Simulation summary

a-Ta0.9Ga0.1O2.4/GaN interface by r2SCAN with hybrid band edges (remark: a learned potential made the glass) => hole barrier 1.17 eV
interface between crystalline Hf3WC4 and a-HfO2, interfacial oxygen 4.5 nm⁻² by r2SCAN with HSE06 band edges (remark: a learned potential made the glass; doubtful) => hole barrier 4.113 eV
interface between crystalline Ru and a-ZrO2, interfacial oxygen 2 nm⁻² by r2SCAN with HSE06 band edges (remark: a learned potential made the glass; doubtful) => hole barrier 3.317 eV
crystalline CrPd on amorphous Al2O3 with 7 O/nm² between them by r2SCAN with HSE06 band edges (remark: a learned potential made the glass; doubtful) => hole barrier 2.802 eV